| Formula | Symmetry | Method | Interband ε2 (3 eV) | Interband ε2 (5 eV) |
|---|---|---|---|---|
| TaMo3 | P2_1/m | r²SCAN | 23 | 21 |